Calculated properties

Calculations on K₂H₂P₂O₆·2H₂O [P2₁/c] with r2SCAN meta-GGA yield a hole eff. mass (c direction) of 3.2 m_0 and a b-axis hole effective mass of 17 m_0.
Calculations on Bi₂Pd₂ZrMg [I4̄2d] with r2SCAN meta-GGA yield a magnitude of e²qQ/h at the Bi site of 189 MHz and a highest Bi NQR frequency of 30.2 MHz.